{"compound": "As2 In3 Sb1", "space_group": "I-4m2", "system": "(100) surface plane, 8.8 Å thin film", "method": "LDA", "conduction band minimum below the vacuum level [eV]": 4.21}